With r²SCAN+U+rVV10, we obtain for a (001)-oriented surface of tetragonal Sr$_{2}$FeO$_{3}$Br (space group P4/nmm) (top layer Br, then Sr) a surface energy per unit area of 0.2 J/m².
With r²SCAN+U+rVV10, we obtain for monoclinic YCrI$_{6}$ (space group C2) an energy above the convex hull of 28 meV per atom, a D$_{calc}$ of 4.86 g cm⁻³ and a formation energy E$_{f}$ calculated with spin–orbit coupling (SOC) of -1.051 eV per atom.
Calculations on a (110)-oriented surface of tetragonal MgCd$_{3}$Te$_{4}$ (space group I$\bar{4}$2m) (top layer Cd$_{2}$Te$_{2}$, then MgCdTe$_{2}$, from the bulk band edges) with HSE yield an E$_{vac}$ − E$_{CBM}$ of 4.0 eV.
Calculations on a P-on-Ga antisite defect in luzonite-type InGa$_{3}$P$_{4}$ (space group P$\bar{4}$3m) with r²SCAN with HSE06 band edges yield an ε(−1/−2) − E$_{v}$ of 2.04 eV and an E$_{c}$ − ε(−1/−2) of 0.01 eV.
With r²SCAN, we obtain for the complex formed by a S atom occupying an O lattice site and the H interstitial in low quartz (silicon dioxide) (remark: the host may rearrange around S_O–H_i(+2)) an ε(+2/+1) − E$_{v}$ of -0.62 eV.
With r²SCAN+rVV10, we obtain for orthorhombic Cd$_{2}$ZnTe$_{2}$Se (space group Cmc2$_{1}$) an E$_{f}$ of -0.6 eV per atom.
Calculations on a neutral Co monovacancy in monoclinic Sr$_{3}$CoPtO$_{6}$ (space group C2/c) (Co-rich growth conditions) with r²SCAN+U yield a net moment change of -5 Bohr magnetons.
Calculations on the (105) surface of Ba5Se4S (space group Immm) (ending in Ba5Se4S over Ba5Se4S) with r²SCAN+rVV10 yield an outward relaxation of surface Ba atoms relative to the slab center of -0.06 Å, an outward relaxation of surface Se atoms relative to the slab center of -0.01 Å and an outward relaxation of surface S atoms relative to the slab center of -0.11 Å.
Calculations on a N atom occupying an O lattice site in monoclinic BaHf(PO$_{4}$)$_{2}$ (space group C2/m) (8j site at (0.03, 0.26, 0.31), most favorable growth conditions for the defect) with r²SCAN with HSE06 band edges yield a formation energy with the Fermi level at midgap of 1.54 eV.
Calculations on a (01$\bar{1}$)-oriented surface of triclinic BaAg$_{2}$VSe$_{3}$S (space group P1) (top layer Ba, then Se and, on the other side, top layer Se, then Ag and Se) with r²SCAN+rVV10 yield a γ$_{avg}$ of 0.58 J/m² and a tensile surface stress averaged over both faces and all in-plane directions of 0.5 N/m.
With r²SCAN+U, we obtain for the (010) surface of CaMnP2O7 (space group P-1) (ending in 3 O over Ca) an E − E$_{VBM}$ of occupied surface states of 0.46 eV and an isotropic surface stress f (tensile positive) of 1.5 N/m.
With r²SCAN with HSE06 band edges, we obtain for O vacancy in In3PO4 (space group P63) (site 2b at 1/3 2/3 0.19, in the growth that favours it most) (remark: further charges may be stable) a formation energy with the Fermi level at midgap of 1.30 eV.
Calculations on SrSI (space group C2/m) with r²SCAN+rVV10 yield a volume of 36 Å³/atom.
With r²SCAN+rVV10, we obtain for orthorhombic C$_{2}$H$_{5}$LiO$_{2}$ (space group Pbca) an energy per unit area required to peel a layer from the bulk of 11.3 meV/Å^2, an exfoliation energy per atom of 11 meV per atom, a monolayer IP of 5.39 eV and a monolayer electron affinity χ of 0.36 eV.
With HSE, we obtain for the complex formed by a substitutional Al impurity and a Si self-interstitial in diamond cubic silicon (space group Fd$\bar{3}$m) (remark: Al_Si–Si_i(+2) has rearranged away from the named sites) a pair binding energy (p-type limit, E$_{F}$ = E$_{v}$, positive = bound) of 2.10 eV.
Calculations on a (010)-oriented surface of omeiite (OsAs$_{2}$) (space group Pnnm) (top layer As, then Os) with r²SCAN yield an outward relaxation of surface As atoms relative to the slab center of 0.08 Å.